Calculated properties

r2SCAN gives double perovskite MgBa2TeO6 a bulk modulus of 126 GPa.
PBE gives Ni2CoTe2 (P21/m) an energy of formation of -0.1 eV/atom.
r2SCAN gives ThBa2O4 (I4/mmm, No. 139) a volume of 20 Å³/atom.
r2SCANh gives NiCu2F6 (P2_1/c, No. 14) an energy of formation of -2.1 eV/atom.
PBEsol+DMFT at 600 K predicts that CoF (cobalt monofluoride) (Fm-3m, No. 225) (double counting: following, kelvin: 600) has a magnetic ions' share of the states at the poorer edge of the gap by DMFT, taken as 0 if there is no gap or a wide band sets it of 0.0 %.
r2SCAN gives U2BN (P-3m1, No. 164) a volume of 14 Å³/atom.
r2SCAN+U predicts that MnF3 (manganese trifluoride) (Cmmm, No. 65) has an energy of formation of -2.7 eV/atom. Measurements on MnF3 (C2/c) find a formation enthalpy of -256 kcal/mol (298 K, mass spectrometry and calorimetry).
r2SCAN+rVV10 predicts that Tl4Sb2Te5 (R-3m) has a shear modulus of 17.6 GPa and a Young's modulus of 43.8 GPa.
r2SCAN+rVV10 predicts that CrMn2I6 (C2/m, No. 12) has a volume of 33 Å³/atom.
r2SCAN+rVV10 predicts that Hg4AsSeBr (R3m, No. 160) has a volume of 31 Å³/atom.
r2SCAN+rVV10 gives BiSmTe (P4/nmm, No. 129) (remark: 4f moments left out) a net moment of 0.0 μB/atom.
r2SCAN predicts that Ni2BeP (Fm-3m) has a density of 6.78 g/cm³, an energy above competing phases of 149 meV/atom, a cohesive energy of 4.45 eV/atom and a states at Fermi level of 0.38 per eV per atom.
r2SCAN predicts that Hf6Hg2Se (P-62m) has a density of 13.78 g/cm³, an energy above competing phases of 102 meV/atom, a cohesive energy of 4.95 eV/atom and a states at Fermi level of 0.58 per eV per atom.
r2SCAN gives V2CoB2 (P4/mbm) a largest atomic moment of 1.42 μB, a magnetisation of 0.60 T, a size of the spin polarisation at Fermi level of 12 % and a lead of parallel spins over the best other order of 85 meV per magnetic atom.
PBE gives CdSnAs2 (cadmium tin arsenide) (Pmc2_1, No. 26) a net moment of 0.0 μB/atom.
r2SCAN gives Ni4BeB (I422) a density of 7.98 g/cm³, an energy above competing phases of 40 meV/atom, a cohesive energy of 5.04 eV/atom and a states at Fermi level of 0.59 per eV per atom.
r2SCAN+D4 predicts that NO3Br (bromine nitrate) (Cmc2_1, No. 36) has a volume of 16 Å³/atom.
DD-RSH-CAM with spin-orbit coupling gives SrSiF6 (F-43m) a calculated band gap of 15.0 eV.
r2SCAN+U gives MnRhF6 (P-1) a net moment of 0.0 μB/atom.
r2SCAN gives AlNb4 (I4/mmm, No. 139) a volume of 18 Å³/atom.
r2SCAN gives Cu5Sc3Y2Ge5 (R3m, No. 160) (without spin polarization) an energy of formation of -0.7 eV/atom.
r2SCAN gives KMn2CN3 (P4/mmm, No. 123) a volume of 13 Å³/atom.
r2SCAN+rVV10 predicts that SnLa3Se3 (C2, No. 5) has a volume of 28 Å³/atom.
r2SCAN predicts that TiMoC2 (P63/mmc) (no spin) has a shear modulus of 220 GPa and a Young's modulus of 535 GPa.